First-principles data

crystal	space group	system	functional	remark	result
ZrCoC	P-62m	(10-10) surface, 20.6 Å film	LDA	doubtful: it includes the strain energy of another functional's geometry	surface energy γ 2.9 J m⁻²
trigonal nickel gold selenide (Ni$_2$AuSe$_3$)	P$\bar{3}$m1	platinum replacing nickel (6-fold site), 1 in 12	r2SCAN	-	mean density of states in a window of roughly ±0.4 eV centred on E$_F$ 0.321 states/eV per atom
tetragonal TiGeSe$_4$	I4$_1$/a	-	PET-MAD-S 1.6 (machine-learned potential)	-	atomic volume 22 Å3/atom
CaSb	R3m	-	HSE06	-	calculated E$_{LUMO}$ − E$_{HOMO}$ 0.114 eV
hexagonal MgRh$_6$SiAs$_3$	P$\bar{6}$m2	cadmium replacing magnesium, 16.7% Cd	r2SCAN	-	lattice constant a 7.221 Å; unit-cell parameter c 3.619 Å; average bond length at the dopant site (12 nearest neighbors) 3.023 Å; per-atom volume change ΔV/V$_0$ 0.178 %
rhombohedral CsAcSSe(11$\bar{2}$0) slab	R3m	6.7 Å film	r2SCAN	-	calculated minimum direct band gap 2.409 eV
LiNbO3-type ZnGeO$_3$	R3c	rhodium replacing germanium, 25% Rh	PBEsol+DMFT	-	largest paramagnetic-state d-shell local moment at long times 0.780 μ_B; largest instantaneous d-electron local moment 1.388 μ_B
orthorhombic calcium aluminum oxide (Ca$_2$Al$_2$O$_5$)	Ima2	sulfur replacing oxygen (site 3 of 3), 1 in 20	PBEsol	-	calculated widest band gap in the vicinity of the Fermi level 3.680 eV; calculated E$_{LUMO}$ − E$_{HOMO}$ 3.680 eV